r2SCAN+U run on F4MnV (Cmmm), (110) surface finished: surface energy = 0.79 J/m2
DFT-r2SCAN run on Be4N4Si (P-43m), (210) surface finished: surface energy = 2.06 J/m2